Calculated properties

Compound, System, Functional, Remark, Result
F on O's site in amorphous In-Ga oxide (In:Ga = 1:5), "mean over sites, Fermi level at the conduction band minimum, against ½F2 and ½O2", HSE06 (relaxed in HSE06), a learned potential made the glass; not checked against measurements, energy of formation for charge state +1 -0.17 eV
V_Si near the SiO₂/Si₀.₅Ge₀.₅(001) interface (Si₀.₅Ge₀.₅ strain-relaxed), "1.8 Å into the Si0.5Ge0.5 from interface 2, at a site bonded to 1 Ge + 1 O + 2 Si, Fermi level at the VBM of Si0.5Ge0.5, against Si", r²SCAN, one site in one model; not checked against measurements, formation energy for a defect charge of -2 3.10 eV
AlH₂ adsorbed on the (100) facet of NiAl with Al as the terminating layer, -, RPBE//rev-vdW-DF2, the same calculation in rev-vdW-DF2 missed its lab check, reaction energy for formation from Al(s) and H₂(g) -0.83 eV
C(CF₃)CHC(CF₃)OSiO ring adsorbed on Ir(111), -, optB88-vdW//rev-vdW-DF2, the same calculation in rev-vdW-DF2 missed its lab check, "ΔE_form against gas-phase HF, CH₄, H₂O, SiH₄ and H₂ 6.11 eV"
oxygen interstitial (O_i) in amorphous In₂O₃, "at a site where it rests at charge 0 as a peroxide ion, with O bonded to In at 2.12 Å, In at 2.20 Å, and O bonded to In at 2.17 Å, In at 2.21 Å, Fermi level at the conduction band minimum, against ½O2", HSE, "a learned potential made the glass; not checked against measurements, and a related check on crystals missed; one site in one model; includes a lasting rearrangement of the glass", energy of formation for charge state -2 -0.35 eV
CHOH adsorbed on Si/Ti-terminated C54-TiSi2(131) (axes a < b < c), -, rev-vdW-DF2, this method missed its lab check, "formation energy taking CH₄(g), H₂O(g) and H₂(g) as reference states 0.95 eV"
Cu(cyclo[CCH2CH2CHCHCH2CH2CH]) adsorbed on Al/Cu-terminated θ-CuAl2(101), -, r²SCAN+rVV10//rev-vdW-DF2, the same calculation in rev-vdW-DF2 missed its lab check, "energy of formation from Cu(s), CH₄(g) and H₂(g) 8.65 eV"
Al(hfac)(CH3) adsorbed on Rh(100), hfac: hexafluoroacetylacetonate, r²SCAN+rVV10//rev-vdW-DF2, the same calculation in rev-vdW-DF2 missed its lab check, "formation energy referenced to solid Al and gas-phase CH₄, H₂O, HF and H₂ 5.59 eV"